Y3Bi2As (space group No. 164) was studied in r2SCAN+rVV10, where its bare conduction-electron plasma energy E_p equals 2.36 eV, its lowest principal unscreened plasma frequency equals 2.26 eV, its lowest plasmon energy equals 15.43 eV, its solar absorptance α_s (opaque) equals 60 %, its visible light transmittance of a 10 nm film equals 32 % and its width of the photon-energy range with hyperbolic dispersion equals 0.00 eV.

NiPt6Si2 (space group C2/m) was studied in r2SCAN, where its bare conduction-electron plasma energy E_p equals 4.65 eV, its lowest principal unscreened plasma frequency equals 4.21 eV, its lowest plasmon energy equals 17.50 eV, its Q_LSP (−ε′/ε″) at 633 nm equals 0.43, its solar absorptance α_s (opaque) equals 35 % and its visible light transmittance of a 10 nm film equals 22 %.

Within r2SCAN, Ca3Ru2Zn9 (space group No. 71) is found to have a bare conduction-electron plasma energy E_p of 3.29 eV, a lowest principal unscreened plasma frequency of 1.86 eV, a lowest plasmon energy of 13.19 eV, a Q_LSP (−ε′/ε″) at 633 nm of 0.39, a solar absorptance α_s (opaque) of 35 % and a visible light transmittance of a 10 nm film of 26 %.

Within r2SCAN, Ba3Ag2Sn9 (space group No. 71) is found to have a bare conduction-electron plasma energy E_p of 3.46 eV, a lowest principal unscreened plasma frequency of 2.59 eV, a lowest plasmon energy of 11.18 eV, a Q_LSP (−ε′/ε″) at 633 nm of 0.04, a solar absorptance α_s (opaque) of 39 % and a visible light transmittance of a 10 nm film of 20 %.

Y2Pd3ZnSn4 (space group P-4m2) was studied in r2SCAN, where its bare conduction-electron plasma energy E_p equals 4.37 eV, its lowest principal unscreened plasma frequency equals 3.55 eV, its lowest plasmon energy equals 13.68 eV, its solar absorptance α_s (opaque) equals 44 %, its visible light transmittance of a 10 nm film equals 28 % and its width of the photon-energy range with hyperbolic dispersion equals 0.00 eV.

Within r2SCAN+rVV10, Ba2LaTe3 (space group P-3m1) is found to have a bare conduction-electron plasma energy E_p of 2.50 eV, a lowest principal unscreened plasma frequency of 1.38 eV, a lowest plasmon energy of 1.11 eV, an interband threshold energy E_ib of 0.40 eV, an optical transparency window width ΔE above the plasmon of 0.00 eV and a solar absorptance α_s (opaque) of 75 %.

Within r2SCAN+rVV10, BaSrSn2Bi (space group Imm2) is found to have a bare conduction-electron plasma energy E_p of 2.62 eV, a lowest principal unscreened plasma frequency of 2.45 eV, a lowest plasmon energy of 10.46 eV, a solar absorptance α_s (opaque) of 58 %, a visible light transmittance of a 10 nm film of 34 % and a width of the photon-energy range with hyperbolic dispersion of 0.00 eV.

Nb5Ge3B (space group No. 193) was studied in r2SCAN, where its bare conduction-electron plasma energy E_p equals 3.53 eV, its lowest principal unscreened plasma frequency equals 3.30 eV, its lowest plasmon energy equals 21.08 eV, its solar absorptance α_s (opaque) equals 42 %, its visible light transmittance of a 10 nm film equals 23 % and its width of the photon-energy range with hyperbolic dispersion equals 0.00 eV.